According to HSE, monoclinic RhBi₂ has a density of electronic states g(E) within roughly 0.4 eV on either side of the Fermi level of 0.240 states/eV per atom.

According to optB86b-vdW, substitutional Mo in platinum (Fm3̄m) (1 in every 27 substituted) has a density of electronic states g(E) within roughly 0.4 eV on either side of the Fermi level of 1.365 states/eV per atom.

At the MS2 level, ZrAl₈B₁₈ (R3̄m) (widely separated impurity pair) shows a density of electronic states g(E) within roughly 0.4 eV on either side of the Fermi level of 0.126 states/eV per atom.

At the r²SCAN+D3(BJ)-ATM level, a neutral Ag vacancy (next to 6 Ag and 6 Cu) in Ag₇Cu₂ (R3̄) (supercell size: 36 atoms) (remark: doubtful) shows a density of electronic states g(E) within roughly 0.4 eV on either side of the Fermi level of 0.245 states/eV per atom.

According to optB88-vdW, a Li dopant on a Mg site in MgPtGa₃ (I4mm) (20% Li substitution) has a density of electronic states g(E) within roughly 0.4 eV on either side of the Fermi level of 0.368 states/eV per atom.

According to GGA-PBEsol, Co₃Ag (Pmmn) has a density of electronic states g(E) within roughly 0.4 eV on either side of the Fermi level of 1.092 states/eV per atom, a spin polarisation near the Fermi level of -71.79 %, a G_VRH of 62.35 GPa, an E_VRH of 167.7 GPa, a maximum local spin moment of 1.763 Bohr magnetons and a Poisson's ratio (Hill) of 0.345.

According to GGA-PBEsol, a neutral Cu interstitial in Co2AgCu2Al5 (Cm) (30-atom cell) (remark: doubtful: the average over energy may be far from the value at the Fermi level itself, and can even change the other way) has a density of electronic states g(E) within roughly 0.4 eV on either side of the Fermi level of 0.394 states/eV per atom.

According to r²SCAN+D3(BJ)-ATM, a S dopant on an O site in Y₆In₂CO (Fm3̄m) (1 in every 4 substituted) has a density of electronic states g(E) within roughly 0.4 eV on either side of the Fermi level of 0.402 states/eV per atom.

At the rev-vdW-DF2 level, a neutral Ge antisite on the Si site in LaIrGe₂Si (I4mm) (supercell size: 25 atoms) shows a density of electronic states g(E) within roughly 0.4 eV on either side of the Fermi level of 0.312 states/eV per atom.

At the r²SCAN level, Ti10Zn8AlGa (I4/mmm) shows a density of electronic states g(E) within roughly 0.4 eV on either side of the Fermi level of 0.898 states/eV per atom and a Ti₅Zn₄Al–Ti₅Zn₄Ga mixing energy (P4/mmm endmembers as reference) of 17.05 meV atom⁻¹.

According to r²SCAN+rVV10, a Co dopant on a vanadium site (site 1 of 3) in TiV₃O₆ (R3m) (1 in every 9 substituted) (remark: doubtful: the cells may be in different spin or electronic states, so their differences needn't come from the stated change) has a density of electronic states g(E) within roughly 0.4 eV on either side of the Fermi level of 0.273 states/eV per atom.

At the DFT-LDA level, Ca₂RhZn₃ (R3̄m) shows a density of electronic states g(E) within roughly 0.4 eV on either side of the Fermi level of 0.601 states/eV per atom.

At the SCAN level, ScPd (Pm-3m) shows a density of electronic states g(E) within roughly 0.4 eV on either side of the Fermi level of 0.595 states/eV per atom.

At the GGA-PBEsol level, a neutral Mn antisite on the Au site (site 1 of 3) in MnAu₃ (Fmmm) (supercell size: 32 atoms) shows a density of electronic states g(E) within roughly 0.4 eV on either side of the Fermi level of 0.446 states/eV per atom, a spin polarisation near the Fermi level of -4.31 %, a net magnetic moment of the simulation cell (spin only) of 3.834 Bohr magnetons and a maximum local spin moment of 4.175 Bohr magnetons.

At the GGA-PBEsol level, a Bi dopant on a Nb site in NbSi₄C₅ (P3m1) (1 in every 7 substituted) shows a density of electronic states g(E) within roughly 0.4 eV on either side of the Fermi level of 0.200 states/eV per atom.

At the GGA-PBEsol level, trigonal barium disilicide shows a density of electronic states g(E) within roughly 0.4 eV on either side of the Fermi level of 0.370 states/eV per atom.